r²SCAN-D4//ωB97X-D3(BJ) gives the gas-phase dissociation AlEtCl2 → AlEtCl + Cl (remark: not checked against measurements) a BDE(0 K) of 5.02 eV.